Computed values

BeCd$_3$S$_4$ (space group P$\bar{4}$3m) | PET-OMat-S (machine-learned potential) | energy of mixing from CdS and BeS in the F-43m structure: 52.23 meV/atom